Simulation summary

Hf$_{3}$Pt (Pm-3n) | MACE-MPA-0 (machine-learned potential) | shear modulus (Hill average): 23.29 GPa | Young's modulus (Hill average): 66.04 GPa | elastic constant C11: 202.9 GPa | elastic constant C12: 98.72 GPa | elastic constant C44: 12.66 GPa | Poisson's ratio (Hill average): 0.417
BaSrAg$_{2}$P$_{2}$ (P-3m1) | DFT-LDA | shear modulus (Hill average): 43.91 GPa | Young's modulus (Hill average): 109.2 GPa | elastic constant C11: 157.4 GPa | elastic constant C12: 50.88 GPa | elastic constant C13: 40.10 GPa | elastic constant C33: 89.28 GPa